Ba4Zn3Ge (Pmm2) was studied in r²SCAN, where its lattice parameter along the a axis equals 4.592 Å, its cell parameter along the b axis equals 5.224 Å and its cell length c equals 11.41 Å. A (11-20)-oriented surface of trigonal SrSbAsO6 (P312) (7.7 Å slab) was studied in GGA-PBEsol, where its ionization energy equals 7.14 eV. A (010)-oriented surface of orthorhombic Fe2Pt3Al (Cmmm) (5.8 Å slab) was studied in HISS, where its total magnetic moment per atom equals 1.20 μ_B/atom. trigonal TiNbMn4 (P-3m1) was studied in MACE-MPA-0 (machine-learned potential), where its G_Hill equals 57.32 GPa, its E_VRH equals 155.5 GPa, its elastic stiffness coefficient c11 equals 273.6 GPa, its elastic stiffness coefficient c12 equals 157.4 GPa, its elastic stiffness coefficient c13 equals 127.0 GPa and its elastic stiffness coefficient c33 equals 260.3 GPa. The (010) surface of Ga2AlAsTe3 (Cm) (4.1 Å film) was studied in r²SCAN, where its E_vac − E_CBM equals 3.61 eV. Within optB88-vdW, a (100)-oriented surface of orthorhombic SrS3 (strontium trisulfide) (Aea2) (13.5 Å slab) is found to have a calculated bandgap of 0.94 eV. Within r²SCAN, tetragonal MnIr4 (I4/m) (remark: not the ground state) is found to have a lattice parameter along the a axis of 6.042 Å, a cell length c of 3.848 Å, a density ρ of 19.47 g cm⁻³, a mean distance to the closest neighbouring atom of 2.680 Å and an average distance from Mn to its 12 nearest neighbors of 2.712 Å. Within WC, orthorhombic TaAlCo2Cu2 (Imm2) is found to have a calculated bandgap of 0.00 eV. A 2D sheet of monoclinic MnNi2S6 (C2/m) (2-layer slab) was studied in HSE, where its maximum atom-resolved spin moment equals 3.321 Bohr magnetons. Within BEEF-vdW, monoclinic LiAg3Ru2O6 (C2/m) is found to have a total magnetic moment per atom of 0.33 μ_B/atom. Within BEEF-vdW, KAuTe2 (P4/mbm) is found to have a calculated largest gap near E_F of 0.804 eV and a calculated energy separation between the highest filled and lowest empty states of 0.804 eV. Within r2SCAN+SOC, Bi at the Sc position in hexagonal ScTe (scandium monotelluride) (P63/mmc) (substitution level 1/16) is found to have a DOS within ~0.4 eV of E_F of 0.677 states/eV per atom. Within GGA-PBEsol, a (010)-oriented surface of orthorhombic PBr5 (phosphorus(V) bromide) (Pbcm) (8.8 Å slab) is found to have a mean distance to the closest neighbouring atom of 2.319 Å, a vertical distance between the film's topmost and bottommost nuclei of 7.590 Å and a min. internuclear distance of 2.188 Å. Within r²SCAN, a (010)-oriented surface of monoclinic La3PtCu (C2/m) (4.0 Å slab) is found to have a workfunction of 2.51 eV. A sheet of Cr2Se2ClI (Pmm2) (1 layer) was studied in LDA (remark: doubtful: it includes the strain energy of another functional's geometry), where its ΔE_f equals -0.66 eV per atom. A (100)-oriented surface of orthorhombic BaCaCdPAs (Cmc21) (8.7 Å slab) was studied in BEEF-vdW (remark: doubtful: it includes the strain energy of another functional's geometry), where its E_surf equals 0.82 J m⁻². Within r²SCAN, neutral Si on the Ge site (next to 2 Ge and 2 Sn) in orthorhombic SnGe2Si4 (Imm2) (28 atoms/cell) is found to have an avg. 1NN radial relaxation around the defect (+ outward, − inward) of -0.034 Å and a maximum atomic displacement in the host lattice of 0.035 Å. orthorhombic TaWMo2 (Immm) was studied in r²SCAN, where its DOS within ~0.2 eV of E_F equals 0.388 states/eV per atom and its mean carrier speed at the Fermi energy equals 7.863 10⁵ m/s. A neutral Ge vacancy in tetragonal ScZn2Ge (P4/mmm) (32-atom supercell, elemental reference states) was studied in HSE (remark: doubtful: it includes the strain energy of another functional's geometry), where its formation enthalpy equals 2.01 eV. A (0001)-oriented surface of rhombohedral Nb2V3Mo2 (R-3m) (12.5 Å slab) was studied in SOGGA, where its DOS within ~0.2 eV of E_F equals 1.200 states/eV per atom. A (10-10)-oriented surface of rhombohedral BaAuO2 (R-3m) (10.9 Å slab) was studied in r²SCAN, where its E_surf equals 0.62 J m⁻². Within r²SCAN, CsRbCd2Sb2 (P4mm) is found to have an elastic stiffness coefficient c33 of 25.07 GPa, an elastic stiffness coefficient c44 of 6.19 GPa, a Poisson's ratio ν_H in the Hill approximation of 0.279, a longitudinal wave velocity of the polycrystalline aggregate of 2.497 km/s, a polycrystalline shear wave velocity of 1.383 km/s and a θ_D from the mean sound velocity of 138.8 K. A neutral Nb vacancy (site 4 of 4) in trigonal Nb2WAlC2 (P3m1) (48-atom supercell, elemental reference states) was studied in r²SCAN, where its formation enthalpy equals 4.12 eV. Al3As2Sb (Pmn21) was studied in PET-OMAD-S+D3(BJ) (machine-learned potential) (remark: without LO-TO splitting), where its highest Γ-point phonon frequency equals 372 1/cm.